[r2SCAN] LaCuPuS4 (space group P-1): electron effective mass in a direction tilted 23 degrees from the c axis = 8.3 m0, effective electron mass at 7° to the [110] direction = 11 m0, effective electron mass at 18° to the [11̄1̄] direction = 18 m0
[r²SCAN+rVV10] triclinic C₁₁H₁₆Cl₂N₂O₂Zn (space group #2): effective electron mass at 2° to the [110] direction = 4.2 m0
[r²SCAN+rVV10] monoclinic C₁₁H₁₅NO₄ (space group #4): electron effective mass m_e* along the b direction = 7.6 m0, electron m* at 3° relative to the a axis = 11 m0
[r2SCAN] monoclinic KPuGeO₅ (space group #15): electron effective mass along the c axis = 6.4 m0
[r2SCAN] triclinic SrOsF₆ (space group #2): effective electron mass at 20° to the [110] direction = 46 m0
[r2SCAN] Na5BiO5 (space group C2/m): conduction-band effective mass normal to the (001) plane = 0.38 m0, electron effective mass m_e* along the b direction = 0.45 m0, electron mass parallel to the a-axis = 0.50 m0
[r²SCAN+rVV10] monoclinic K₃Pb₂US₆ (space group #12): electron effective mass m_e* at 19° from the (001) normal = 3.1 m0, electron m* at 19° relative to the a axis = 7.8 m0, electron effective mass m_e* along the b direction = 9.6 m0
[r²SCAN+rVV10] TlCdBr3 (space group Pnma): electron effective mass m_e* along the b direction = 0.52 m0, electron effective mass along the c axis = 0.70 m0, electron mass parallel to the a-axis = 0.95 m0
[r²SCAN+rVV10] C4H16Br6N2Sn (space group Pnnm): electron effective mass along the c axis = 0.52 m0, electron effective mass m_e* along the b direction = 0.97 m0, electron mass parallel to the a-axis = 1.8 m0
[r2SCAN] AgGaSiS4 (space group I-4): m_e* in the ab plane = 0.28 m0, electron effective mass along the c axis = 0.45 m0
[r²SCAN+rVV10] Rb2Tl3InCl6 (space group C2/m): electron effective mass along the c axis = 0.33 m0, electron effective mass m_e* along the b direction = 0.37 m0, electron effective mass m* parallel to the reciprocal axis a* = 3.0 m0
[r²SCAN+U+rVV10] tetragonal K₂VBr₂Cl₄ (space group #87): m_e* in the ab plane = 2.0 m0, electron effective mass along the c axis = 10 m0
[r2SCAN] calcite lutetium orthoborate: m_e* in the ab plane = 0.50 m0, electron effective mass along the c axis = 0.46 m0
[r2SCAN] monoclinic Na₂Li₂ZrO₄ (space group #12): electron m* at 16° relative to the a axis = 0.59 m0, electron effective mass m_e* at 16° from the (001) normal = 0.69 m0, electron effective mass m_e* along the b direction = 0.83 m0
[r²SCAN+rVV10] monoclinic C₄H₄N₄Cl₂ (space group #14): conduction-band effective mass normal to the (001) plane = 1.3 m0, electron mass parallel to the a-axis = 4.0 m0
[r2SCAN] monoclinic CsK₃Bi₂O₅ (space group #8): effective electron mass at 15° to the [101] direction = 1.0 m0, effective electron mass at 5° to the [101̄] direction = 1.4 m0, electron effective mass m_e* along the b direction = 2.3 m0
[r2SCAN] orthorhombic calcium magnesium dioxide (space group #59): electron mass parallel to the a-axis = 0.59 m0, electron effective mass m_e* along the b direction = 0.69 m0, electron effective mass along the c axis = 1.2 m0
[r2SCAN] AuRhTeO6 (space group P-31c): m_e* in the ab plane = 1.0 m0, electron effective mass along the c axis = 1.6 m0
[r²SCAN+rVV10] rhombohedral SrZnSbI (space group #166): m_e* in the ab plane = 0.064 m0
[r²SCAN+rVV10] monoclinic C₁₀H₁₂N₄O (space group #13): electron effective mass m_e* along the b direction = 1.5 m0, electron effective mass along the c axis = 2.1 m0, electron effective mass m* parallel to the reciprocal axis a* = 5.7 m0
[r2SCAN] orthorhombic ZnSn₂O₂(PO₄)₂ (space group #43): electron mass parallel to the a-axis = 0.41 m0, electron effective mass m_e* along the b direction = 0.44 m0, electron effective mass along the c axis = 0.45 m0
[r2SCAN] trigonal BiAlV₂O₈ (space group #164): m_e* in the ab plane = 1.3 m0
[r²SCAN+rVV10] monoclinic RbAg₃GeS₄ (space group #11): electron effective mass m_e* along the b direction = 0.29 m0, effective electron mass at 16° to the a* axis = 0.33 m0, electron effective mass in a direction tilted 16 degrees from the c axis = 0.34 m0
[r²SCAN+rVV10] triclinic C₁₀H₇N₃ (space group #2): electron effective mass m_e* at 13° from the (001) normal = 3.3 m0, electron effective mass m* along a direction tilted 4° from the reciprocal axis b* = 12 m0, electron m* at 5° relative to the a axis = 47 m0
[r²SCAN+rVV10] BaGa2ZrCl8 (space group P2/m): electron effective mass m_e* along the b direction = 2.4 m0, electron mass parallel to the a-axis = 3.4 m0, conduction-band effective mass normal to the (001) plane = 15 m0
[r²SCAN+U] Na2NiGaF7 (space group Imma): electron effective mass m_e* along the b direction = 0.55 m0, electron effective mass along the c axis = 0.58 m0, electron mass parallel to the a-axis = 0.61 m0
[r²SCAN+rVV10] monoclinic Na₂Ag₂PaTe₄ (space group #12): electron effective mass in a direction tilted 15 degrees from the c axis = 1.2 m0, electron effective mass m_e* along the b direction = 5.4 m0, effective electron mass at 15° to the a* axis = 6.9 m0
[r²SCAN+rVV10] triclinic C₆H₁₈CoHgN₄S₅Sb₂ (space group #2): effective electron mass at 9° to the [11̄0] direction = 20 m0, effective electron mass at 11° to the [110] direction = 44 m0
[r²SCAN+rVV10] monoclinic MgCl₂·6H₂O (space group #12): electron effective mass m_e* along the b direction = 0.47 m0, m_e* perpendicular to that axis = 0.46 m0
[r²SCAN+rVV10] monoclinic C₁₂H₁₄Cl₂N₂O₂ (space group #15): electron effective mass m_e* at 8° from the (001) normal = 1.7 m0, electron m* at 8° relative to the a axis = 2.4 m0, electron effective mass m_e* along the b direction = 9.0 m0
[r²SCAN+rVV10] monoclinic Ag₂HgSnSe₃S (space group #8): electron effective mass m_e* along the b direction = 0.063 m0, effective electron mass at 9° to the a* axis = 0.072 m0, electron effective mass in a direction tilted 9 degrees from the c axis = 0.12 m0
[r²SCAN+rVV10] trigonal WMo₂S₆ (space group #156): m_e* in the ab plane = 0.53 m0, electron effective mass along the c axis = 4.1 m0